individual Bi atom on the (0001) surface of Ti | DFT (PBEsol) (remark: the saddle is unconfirmed; the program warned about an electronic state) | shortest distance to an Ti atom at the transition state of the lowest-barrier hop 2.74 Å | height above the topmost atom of the clean surface at the saddle point of the lowest-barrier hop 2.23 Å | adatom spin moment magnitude (Hirshfeld) at the lowest-barrier hopping saddle point 0.00 μB
single W adatom on the bare Ti termination of TiN(111) | rev-vdW-DF2 (remark: the program warned about an electronic state) | shortest distance to an Ti atom at the transition state of the lowest-barrier hop 2.43 Å | height above the topmost atom of the clean surface at the saddle point of the lowest-barrier hop 1.85 Å | Bader charge in the transition state (TS) of the easiest hop -0.93 e | adatom spin moment magnitude (Hirshfeld) at the lowest-barrier hopping saddle point 0.30 μB